Calculated properties

Compound; Symmetry; Theory; Magnetic moment [μ_B/atom]
epsilon-titanium monoxide; -; r2SCAN; 0.00
ThLa2O4Te; P4/mmm; HSE06; 0.00
Bi8Pt5I3; C2/m; r2SCAN+rVV10; 0.00
Al2Ir2LaB; P4/mmm; r2SCAN+rVV10; 0.00
LiZnGa; P3m1; PBEsol; 0.00
Lu2BO3F3; R32; HSE06; 0.00
AgSrK3; Cmcm; r2SCAN+rVV10; 0.00
zircon-type lutetium arsenate; -; HSE06; 0.00
Rb3Cl2F3; P4/mmm; r2SCAN; 0.00
Rh3Zr5N; P63/mcm; r2SCAN; 0.00
AgTcMo2Ti4; P4mm; PBE; 0.00
AlZnKAs2; P3m1; r2SCAN; 0.00
MgZrPt2; Fm-3m; r2SCAN; 0.00
GaLiSeS; Cc; HSE06; 0.00
CrCl2 (chromium(II) chloride); Pnnm; r2SCAN+rVV10; 0.00
WO3; Cc; r2SCAN; 0.00
Si4O13P2; P-1; r2SCAN; 0.00
InLi3K2O4; P-1; r2SCAN; 0.00
Ga3Pd5; Cmmm; r2SCAN; 0.00
ilmenite-type magnesium metagermanate; -; r2SCAN+rVV10; 0.00
Ag3VO4 (silver orthovanadate); Pmn21; r2SCAN; 0.00
Au2Yb; I4/mmm; r2SCAN; 0.00
Bi2PbRa2; Immm; r2SCAN+rVV10; 0.00
Nb9O25P; I-4; r2SCAN; 0.00
Pt3IrB2; Pm; r2SCAN; 0.00
MgLi6Br6Cl2; R3m; r2SCAN; 0.00
Hf6RuBi2; P-62m; r2SCAN; 0.00
LaBaNaCl6; P3; r2SCAN; 0.00
LiLuC2N4; C2/m; r2SCAN; 0.00
2H-zinc sulfide; -; r2SCAN; 0.00
Sn3ZnZr5; P63/mcm; r2SCAN; 0.00
BaGeTeO6; P312; r2SCAN; 0.00